DFT results

When PdAg4Au5 (P4/mmm) is calculated with DFT-r2SCAN, the shortest Pd–Au bond length is 2.82 Å, the shortest Ag–Au bond length is 2.89 Å, the first-neighbor distance r(Ag–Ag) is 2.90 Å and the first-neighbor distance r(Au–Au) is 2.90 Å. We ran r2SCAN+SOC on Sr2ZnAsP (P21/m) and found that its SOC-induced valence-band spin splitting is 0.00 meV, its spin-splitting coefficient α_VB is 0.00 eV Å, its SOC-induced conduction-band spin splitting is 0.00 meV and its spin-splitting coefficient α_CB is 0.00 eV Å. We ran r2SCAN+rVV10 on C8H4N8Tl2 (C2/c) and found that its ΔE(VB1–VB2) is 0.00 eV. We ran r2SCAN+rVV10 on K2Tb2ZrS6 (C2/m) (remark: 4f levels left out) and found that its theoretical E_g is 2.2 eV.